Computed values

compound	space group	case	theory	result
Pt3Pd2In	Fddd, #70	-3% equibiaxial strain in (001)	r2SCAN	volume 15.5 Å³/atom
FeCoPI	-	sheet, ε_biax = +1% in plane	rSCAN	density of states within about 0.2 eV of the Fermi energy 0.605 states/eV per atom